DFT results

According to r2SCAN+rVV10, the band of the Si-O stretch of OH bonded to Si (the 3rd highest in wavenumber of 3 such; one mode per cell) at the reacting site before the step O-H* + O-SiMe2(NMe2)* → (O)2SiMe2* + HNMe2 (earlier: SiMe2(NMe2)2 binds at O-H and loses NMe2 as HNMe2) on amorphous SiO2 surface model (OH coverage = 4.1 nm⁻²) (slab model with a cell area of 1.5 nm²) (remark: not checked against measurements; one small patch, and a learned potential made the glass) has an out-of-plane IR intensity per cell of 8.2 km/mol.